1. SrCaNF (R3m), point defect Li_Ca: HSE (remark: further charges may be stable) (−1/0) CTL above the VBM 0.63 eV, (−1/0) CTL below the CBM 2.22 eV
2. K4Er3ScO8 (R-3m), Cr on Sc's site: r2SCAN with HSE06 band edges (remark: 4f levels left out) (+2/+3) CTL above the VBM 0.61 eV, (+2/+3) CTL below the CBM 4.89 eV, (+1/+2) CTL above the VBM 1.06 eV, (+1/+2) CTL below the CBM 4.44 eV, (0/+1) CTL above the VBM 1.74 eV, (0/+1) CTL below the CBM 3.76 eV
3. BaP4Te2 (Pnma), point defect Ge_P, Wyckoff site 4c, atomic coordinates 0.38, 0.25, 0.12: HSE (0/+1) CTL above the VBM 0.27 eV, (0/+1) CTL below the CBM 1.43 eV, (−1/0) CTL above the VBM 0.27 eV, (−1/0) CTL below the CBM 1.43 eV
4. Zr2WO4(PO4)2 (Pbcn), C on O's site, site 8d at 0.07 0.35 0.87: HSE (+3/+4) CTL above the VBM 1.67 eV, (+3/+4) CTL below the CBM 3.61 eV, (0/+1) CTL above the VBM 2.86 eV, (0/+1) CTL below the CBM 2.42 eV, (−1/0) CTL above the VBM 3.30 eV, (−1/0) CTL below the CBM 1.97 eV
5. ZnSc2O4 spinel, point defect Zr_Sc: DD-RSH-CAM (remark: further charges may be stable) (0/+1) CTL above the VBM 6.29 eV, (0/+1) CTL below the CBM 0.12 eV
6. Ca4Al2Si2O11 (C2), point defect Al_Si: DD-RSH-CAM (remark: further charges may be stable) (−1/+1) CTL above the VBM 1.77 eV, (−1/+1) CTL below the CBM 6.61 eV
7. monoclinic HfO2 (P2_1/c), N_i–Sn_Hf pair: r²SCAN (+2/+3) CTL above the VBM 0.32 eV, (+1/+2) CTL above the VBM 1.19 eV, (0/+1) CTL above the VBM 1.54 eV, (−1/0) CTL above the VBM 1.77 eV, (−3/−1) CTL above the VBM 2.99 eV
8. ordered Hf0.5Zr0.5O2 (Pc), Ti_Hf–Ga_Hf pair, long-range-ordered alloy: PBE0 (remark: some electrons of Ga_Hf–Ti_Hf(-4) may be the host's own; the host may rearrange around Ga_Hf–Ti_Hf(-4)) (−4/−3) CTL above the VBM 5.93 eV